At the GW (G0W0 from PBE) level, ordered Sc0.25Ga0.5Al0.25N (No. 111) (at p = 8 GPa) shows a calculated band gap of 3.96 eV.
According to GW (G0W0 from PBE), InGaAl2O6 (R3) (at 2.5 GPa) has a calculated band gap of 5.33 eV.
According to HSE06@PBE, Hf3GeO8 (No. 215) (-2% isotropic strain within the (111) plane) has a calculated band gap of 6.27 eV.
At the GW (G0W0 from PBE) level, NaLiS2 (P63/mmc) (+3% biaxial strain in the (0001) plane, other dimensions held) shows a calculated band gap of 2.70 eV.
According to PBE+D3, BaClI (No. 216) has a calculated band gap of 4.53 eV.
According to HSE06@PBE, CdGa2Se4 (No. 1) has a calculated band gap of 1.48 eV. In the lab, CdGa2Se4 (defect chalcopyrite, I-4) shows a band gap of 2.43 eV (298 K).
At the LAK level, TaNb2C3 (No. 164) (with the lattice vectors of TaNb2N3) shows a calculated band gap of 0.00 eV.
At the revTPSS level, GeSi3C3Sn (No. 156) shows a calculated band gap of 0.00 eV.
At the PBE level, D03 Fe3Ge shows a calculated band gap of 0.00 eV.
According to r2SCAN, ordered Mg0.5Cd0.25Zn0.25O (No. 156) (P3m1 chemical order, 10% hetero-pairs) has a calculated band gap of 1.15 eV.
At the r2SCAN level, BaSr2Ti3O9 (No. 164) shows a calculated band gap of 2.19 eV.
At the r2SCAN level, B3 MgO shows a calculated band gap of 4.34 eV. When MgO (rock-salt, Fm-3m) is measured, the band gap is 7.8 eV (approximate).